Computed values

Compound, Space group, Case, Theory, Remark, Result
bare Ru(0001), -, "reaction Hf(NMe2)4 → Hf(NMe2)3* + NMe2* (Hf(NMe2)4 = tetrakis(dimethylamido)hafnium) at a full inhibitor layer of butanethiol (bound by BuSH → C4H9S* + ½ H2; 5.7 per nm²), less one molecule per cell,, 1.57 nm² cell, gas at 10 Pa", transition-state theory on optB88-vdW//r2SCAN+rVV10, "not checked against measurements; from a constrained structure, not a true saddle; with estimated vibrations", log10(k/s⁻¹) from the adsorbed state at 250 °C -39.2
unimolecular decomposition IrO2I⁻ → I⁻ + IrO2 in vacuum, -, -, ωB97M-V//ωB97X-D3(BJ), not checked against measurements, D(0 K) 2.11 eV
conversion of adsorbed Rh(CH2CHCH2)(CO)2 and adsorbed oxygen into adsorbed Rh(CO)2 and adsorbed CH2CH(CH2)O on Rh(211), -, -, rev-vdW-DF2, this method puts whole depositions too far uphill, energy of reaction with all species adsorbed separately 0.99 eV
gas-phase dissociation TiCl4(NMe3) → TiCl3(NMe3) + Cl, -, -, PBE0-D3(BJ)//ωB97X-D3(BJ), not checked against measurements, ΔE_diss(0 K) 2.97 eV
AlN, P63mc, "ordered alloy with B on 1 of 8 Al sites, wurtzite structure, neutral Al7BN8 cell of symmetry P3m1, in tension along [0001], other stresses relaxed", r²SCAN, -, E_strain at tensile strain ε = 1% 1.1 meV/atom; E_strain at tensile strain ε = 2.5% 7.0 meV/atom; E_strain at tensile strain ε = 5% 28.0 meV/atom; E_strain at tensile strain ε = 6.2% 43.4 meV/atom; E_strain at tensile strain ε = 7.5% 61.9 meV/atom; E_strain at tensile strain ε = 8.1% 71.8 meV/atom
"dissociative electron ionisation of an isolated TiCl(OH) molecule giving neutral Ti(OH), Cl⁺ and 2 outgoing electrons", -, -, r2SCAN-D4//ωB97X-D3(BJ), not checked against measurements; a ground state's spin is unsure, thermochemical reaction threshold ΔE(0 K) 18.21 eV
non-crystalline In-Zn oxide of metal composition In:Zn = 2:1, -, "O atom (bonded to 2 In and 2 Zn; to 2 In and 1 Zn without the defect; 2.96 Å from the defect) at an O vacancy (charge +2; the missing O was bonded to 1 In and 3 Zn; nearest metals Zn at 2.0 Å, Zn at 2.0 Å, Zn at 2.3 Å, In at 2.7 Å and In at 3.3 Å)", r²SCAN, such values missed their lab check; a learned potential made the glass, ¹⁷O NMR quadrupolar coupling parameter C_Q 2.55 MHz; electric field gradient asymmetry parameter 0.78
Si2N2O in non-crystalline form, -, "one Ne atom, bottleneck geometry for a single cell: centre to nearest atom of the empty glass 1.86 Å, ring composition 7 Si, 6 N and 1 O, shortest guest–glass separation Ne···O 2.14 Å", PBE0-D3(BJ) on r2SCAN+rVV10 geometries, not checked against measurements; a learned potential made the glass, "permeation activation energy EP (maximum along the most favorable pathway through the glass, measured from the free gas) 1.86 eV; migration energy Em (deepest site to the peak of the lowest-barrier path across the glass) 1.66 eV"
"Si0.5Ge0.5(100), with OH on each dimer's Si and H on its Ge, on alternate sides of the row, after replacing 1.6 OH per nm² by Cl", -, 1.23 nm² supercell, RPBE//r2SCAN+rVV10, one random arrangement of the alloy; r2SCAN+rVV10 missed its lab check on level shifts, "vacuum level offset between the modified and unmodified surfaces (modified minus unmodified), referenced to the bulk-like region of the slab 0.40 eV"
bare NiAl(110), -, "etch step CH3F(g) → CH3 (on 1 Al and 2 Ni) + F (on 1 Al) (CH3F breaking its C-F bond), 0.92 nm² cell", r2SCAN+rVV10, -, "fluorine-carbon distance in the transition-state geometry, for the bond that breaks 1.93 Å; lower-bound estimate of the imaginary harmonic frequency at the transition state 526 1/cm"
4H-silicon carbide, -, "complex of nitrogen on the carbon site and a silicon vacancy, most favourable atomic arrangement for each defect charge", HSE06, not checked against measurements, "algebraically smallest eigenvalue of Pij, the elastic dipole tensor, in the -2 charge state with EF at the valence-band edge (positive if the crystal expands) -4.6 eV; elastic dipole P_mid (intermediate eigenvalue, positive for outward expansion of the crystal), charge -2, EF = VBM 2.9 eV; elastic dipole tensor, max. principal value (q = -2, EF at VBM, > 0 for expansion) 6.8 eV"
wurtzite beryllia, P63mc, "hydrogen on the oxygen site, charge state -1, off-site H (interstitial–vacancy-like), free-carrier scattering neglected, defect concentration 1×10²⁰ cm⁻³, directionally averaged", PBEsol (partly with r2SCAN force constants) + T-matrix and Boltzmann transport, the same calculation in r2SCAN missed its lab check on dopants that give free carriers; the defect's scattering is probably a little low, phonon thermal conductivity at 300 K with defect-induced force-constant changes but no mass difference 163 W/(m K)
gas-phase reaction Rh(acac)(cod) → Rh(cod) + acac, -, "acac: acetylacetonate, cod: 1,5-cyclooctadiene", a collision-limit estimate on r2SCAN-D4//PBE0-D3(BJ) with Lindemann falloff, not checked against measurements, "log10(k_max / s⁻¹) at 300 °C in 100 Pa N2, with k_max an upper bound on the rate constant -17.4"
the 180° domain wall on (010) in polar orthorhombic (Pca21) Hf0.875Ce0.125O2, -, "with the tetragonal pattern reversed and the polar layers in register, which is locally Pbca, one random arrangement of 168 sites", HSE06 on r2SCAN+rVV10 geometries, not checked against measurements, "areal energy density of the domain wall -12 mJ/m²; mean barrier for the wall to move one step, held flat (with oxygen crossing the cation plane) 314 mJ/m²"
regular Al-O bonding site near the all-amorphous interface of Al2O3 on InGaZn4O7, -, "1.3 Å into the amorphous Al2O3 from interface 2, total charge 0, reaction: among the atoms of Al-O + HF, a step that breaks Ga-O, In-O, Zn-F, Zn-O, O-Al, O-H, Al-O and Al-O and forms In-O, Zn-O, O-Al, O-H, O-Al, Al-O, Al-F and Al-F", RPBE, one path at one site in one model; not checked against measurements, EFS − EIS 0.08 eV
amorphous InGaZnO4 of low density (5.24 g/cm³), -, "O atom (bonded to 1 Ga and 2 Zn; 3.02 Å from the defect) at an O vacancy (charge +2; the missing O was bonded to 2 Ga and 1 Zn; nearest metals Ga at 2.3 Å, Ga at 2.8 Å, Zn at 3.4 Å and In at 4.0 Å)", LAK on r2SCAN geometries, such values missed their lab check; a learned potential made the glass, ¹⁷O NMR quadrupolar coupling parameter C_Q 4.44 MHz